Computed values

Formula; Space group; System; Functional; Average volume per atom [Å^3/atom]
CuAg2C3N3Se2S; Cm; -; GGA-PBEsol; 21
LaHgAsO; P4/nmm; -; r2SCAN+rVV10; 20
CuYBaS₃; #63; -; MACE-MPA-0 (machine-learned potential); 23
In₃Ru₆TaZr₂; #65; -; HSE; 16
GaBaCsCl₆; #149; -; r2SCAN+SOC; 37
Cu₂Al₃Mo; #123; -; PET-MAD-S 1.6 (machine-learned potential); 14
PtNa₂I₆; #148; -1.5% uniaxial strain parallel to [11-20]; PET-OMat-S+D3(BJ) (machine-learned potential); 33
ZnNb₂Hf₂; #139; -; OFR2; 18